DFT results

We ran HSE06 on r²SCAN geometries on an O atom (bonded to 2 In and 1 Zn at 1.92 to 2.12 Å) in a-InGaZnO4 obtained at a quenching rate of 270 K ps⁻¹ (defect-free, melt-quenched sample 6) (remark: such values missed their lab check; a learned potential made the glass) and found that its quadrupole coupling C_Q of ¹⁷O is 3.31 MHz.